| compound | symmetry | system | method | remark | result |
|---|---|---|---|---|---|
| SnSi3As4S4 | P1 | - | rev-vdW-DF2 | - | m_h* (harmonic average over directions) 1.016 mₑ |
| Ca₂SrBaSe₈ | P422, no. 89 | in the BaSrCa₂Te₈ lattice | HLE17 | - | m_h* (harmonic average over directions) 0.703 mₑ |
| C₄H₈N₁₀O₈ | P1̄, no. 2 | - | DFT-LDA | doubtful | m_h* (harmonic average over directions) 3.746 mₑ |
| Ag5F4I | I4/m | - | r2SCAN meta-GGA | - | m_h* (harmonic average over directions) 0.894 mₑ; median optical transition energy 5.406 eV |
| CaSbO₃ | C2/m, no. 12 | in the SrSbO₃ lattice | mTASK | doubtful | m_h* (harmonic average over directions) 0.987 mₑ |
| AlYGeO₅ | Pbam, no. 55 | under +1.12% shear between [100] and [001] | r2SCAN meta-GGA | doubtful | m_h* (harmonic average over directions) 1.771 mₑ |
| PbRuO3 | P21/m | at 4 GPa | rVV10 | doubtful: the gap is so narrow that the bands may be inverted | m_h* (harmonic average over directions) 0.463 mₑ |
| CSe₂ | Pnma, no. 62 | - | DFT-LDA | - | m_h* (harmonic average over directions) 1.640 mₑ |
| C4H7BrINTe2 | Cc | - | GGA-PBEsol | - | m_h* (harmonic average over directions) 2.285 mₑ |
| MoRb₂OCl₅ | I4mm, no. 107 | +2% biaxial strain in (110), no Poisson relaxation | DFT-LDA | doubtful | m_h* (harmonic average over directions) 2.282 mₑ |
| Be₃Zn₄S₆Se | R3m, no. 160 | - | GGA-PBEsol | - | m_h* (harmonic average over directions) 0.512 mₑ |
| SnIn₂NiO₆ | R3, no. 146 | - | r2SCAN meta-GGA | doubtful | m_h* (harmonic average over directions) 2.300 mₑ |